First-principles data

| compound | case | theory | remark | result |
|---|---|---|---|---|
| reaction CH$_3$OH* → CH$_2$OH* + H* on Ru(10-15) precovered with 1.2 DMPD per nm² | 1.69 nm² cell, dmpd: 2,4-dimethylpentadienyl | harmonic transition-state theory on RPBE//rev-vdW-DF2 | - | log10 k$_{fwd}$ (s⁻¹) at 200 °C 6.0; log10 k$_{fwd}$ (s⁻¹) at 300 °C 7.0; log10 k$_{fwd}$ (s⁻¹) at 400 °C 7.7; base-10 logarithm of the per-site reverse rate constant in s⁻¹ at 300 °C and unit coverages 4.5 |
| reaction Rh(hfac)(CO)2* → Rh(hfac)(CO)* + CO* on Rh(211) precovered with 5.6 NH per nm² | 1.78 nm² cell, hfac: hexafluoroacetylacetonate | harmonic transition-state theory on RPBE//rev-vdW-DF2 | may be too fast, as any rise to the separated fragments isn't counted; the reactant is unbound in this method, so this means little | log10 k$_{fwd}$ (s⁻¹) at 200 °C 13.0; log10 k$_{fwd}$ (s⁻¹) at 300 °C 13.1; log10 k$_{fwd}$ (s⁻¹) at 400 °C 13.1 |
| surface reaction Pt(CH$_2$CHCH$_2$)(ads) + O(ads) → Pt(ads) + CH$_2$CH(CH$_2$)O(ads) on Pt(111) | - | harmonic transition-state theory on rev-vdW-DF2 | this method missed its lab check on barriers; the saddle has no imaginary mode on a rigid slab; the saddle is only one stage's, and another may be higher; the barrier may be too low, as DFT didn't follow the whole path; DFT didn't follow the whole path | log10 of the forward rate constant in site⁻¹ s⁻¹ at 200 °C and unit coverages -10.9; log10 of the forward rate constant in site⁻¹ s⁻¹ at 300 °C and unit coverages -6.9; log10 of the forward rate constant in site⁻¹ s⁻¹ at 400 °C and unit coverages -4.1; base-10 logarithm of the per-site reverse rate constant in s⁻¹ at 300 °C and unit coverages -0.7 |
| the reaction CH2CH(CH2)N* → CH2CHCH2* + N* on Al-terminated NiAl(100) | - | harmonic transition-state theory on r2SCAN+rVV10//rev-vdW-DF2 | the same calculation in rev-vdW-DF2 missed its lab check on barriers | log10 k$_{fwd}$ (s⁻¹) at 200 °C 1.8; log10 k$_{fwd}$ (s⁻¹) at 300 °C 3.9; log10 k$_{fwd}$ (s⁻¹) at 400 °C 5.3; base-10 logarithm of the per-site reverse rate constant in s⁻¹ at 300 °C and unit coverages -0.3 |
| Si$_3$H$_8$* → SiH$_3$SiHSiH$_3$* + H* on the Sc/Si-terminated ScSi(010) surface (lattice constants c < a < b) | - | harmonic transition-state theory on optB88-vdW//rev-vdW-DF2 | the same calculation in rev-vdW-DF2 missed its lab check on barriers; it probably has a faster way to split | log10 k$_{fwd}$ (s⁻¹) at 200 °C 10.5; log10 k$_{fwd}$ (s⁻¹) at 300 °C 11.3; log10 k$_{fwd}$ (s⁻¹) at 400 °C 11.9; base-10 logarithm of the per-site reverse rate constant in s⁻¹ at 300 °C and unit coverages 8.0; log10 of the reaction probability per incident gas molecule at 300 °C 0.0 |
| the reaction CH3OH* → CH2OH* + H* on Ir(111) precovered with 2.5 Me-amd per nm² | 1.61 nm² cell, Me-amd: N,N'-dimethylacetamidinate | harmonic transition-state theory on RPBE//rev-vdW-DF2 | - | log10 k$_{fwd}$ (s⁻¹) at 200 °C -1.0; log10 k$_{fwd}$ (s⁻¹) at 300 °C 1.2; log10 k$_{fwd}$ (s⁻¹) at 400 °C 2.8; base-10 logarithm of the per-site reverse rate constant in s⁻¹ at 300 °C and unit coverages 6.8; log10(s$_r$) at 300 °C, with s$_r$ the reactive sticking coefficient without blocking by the layer -13.0 |
| the reaction CH3OH* → CH3O* + H* on Mo(110) precovered with 6.2 I per nm² | 1.12 nm² cell | harmonic transition-state theory on rev-vdW-DF2 | this method missed its lab check on clean surfaces' barriers | log10 k$_{fwd}$ (s⁻¹) at 200 °C 11.0; log10 k$_{fwd}$ (s⁻¹) at 300 °C 11.4; log10 k$_{fwd}$ (s⁻¹) at 400 °C 11.7; base-10 logarithm of the per-site reverse rate constant in s⁻¹ at 300 °C and unit coverages -0.6 |
| the reaction Co(iPr-amd)2* → Co(iPr-amd)* + iPr-amd* on Si-terminated CoSi2(111) precovered with 0.7 iPr-amd per nm² | 1.49 nm² cell, iPr-amd: N,N'-diisopropylacetamidinate | harmonic transition-state theory on rev-vdW-DF2 | this method missed its lab check on clean surfaces' barriers; a lower path may have been missed; only an estimate, as no saddle converged; may be too fast, as any rise to the separated fragments isn't counted | log10 k$_{fwd}$ (s⁻¹) at 200 °C -4.6; log10 k$_{fwd}$ (s⁻¹) at 300 °C -1.3; log10 k$_{fwd}$ (s⁻¹) at 400 °C 1.0; log10(s$_r$) at 300 °C, with s$_r$ the reactive sticking coefficient without blocking by the layer -12.8 |
| reaction NiCp(NO)* → Ni(Cp)* + NO* on Ni/Si-terminated NiSi(111) precovered with 7.8 Ni per nm² | 1.16 nm² cell | harmonic transition-state theory on RPBE//rev-vdW-DF2 | may be too fast, as any rise to the separated fragments isn't counted | log10 k$_{fwd}$ (s⁻¹) at 200 °C 8.6; log10 k$_{fwd}$ (s⁻¹) at 300 °C 9.3; log10 k$_{fwd}$ (s⁻¹) at 400 °C 9.7; log10 of the reaction probability per incident gas molecule at 300 °C 0.0 |
| Hf(NH₂)F₃(ad) → Hf(HF)(NH)F₂(ad) on HfN(100) (Hf/N-terminated) | - | harmonic transition-state theory on rev-vdW-DF2 | this method missed its lab check on barriers; probably too high; no saddle, and the path may rise further | log10 k$_{fwd}$ (s⁻¹) at 200 °C -15.9; log10 k$_{fwd}$ (s⁻¹) at 300 °C -10.5; log10 k$_{fwd}$ (s⁻¹) at 400 °C -6.7; log10 of the reverse rate constant in s⁻¹ at 300 °C 12.2 |
| reaction AlH(CH$_3$)$_2$Cl* → AlH(CH$_3$)Cl* + CH$_3$* on Al/Cu-terminated θ-CuAl$_2$(101) | - | harmonic transition-state theory on RPBE//rev-vdW-DF2 | a bond is so stretched that an adsorbate may be little more than its pieces; the barrier may be far too high, as the path may not begin at the reactant's lowest pose | log10 k$_{fwd}$ (s⁻¹) at 200 °C 2.7; log10 k$_{fwd}$ (s⁻¹) at 300 °C 4.3; log10 k$_{fwd}$ (s⁻¹) at 400 °C 5.5 |
| CCHCHC* → 2 CHC* on Al/Ru-terminated RuAl(110) | - | harmonic transition-state theory on r2SCAN+rVV10//rev-vdW-DF2 | the same calculation in rev-vdW-DF2 missed its lab check on barriers; the slab's lower magnetic state isn't used | log10 k$_{fwd}$ (s⁻¹) at 200 °C 2.2; log10 k$_{fwd}$ (s⁻¹) at 300 °C 4.2; log10 k$_{fwd}$ (s⁻¹) at 400 °C 5.6; base-10 logarithm of the per-site reverse rate constant in s⁻¹ at 300 °C and unit coverages 5.3 |